Simulation summary

aluminum telluride [I41md] by revPBE0 → computed min. direct gap 3.391 eV [experimental value: Al2Te3 (wurtzite, P63mc): optical gap = 2.2 eV (300 K)]
Hg2BeSeTe2 [P3m1] by Hartree-Fock → computed min. direct gap 5.904 eV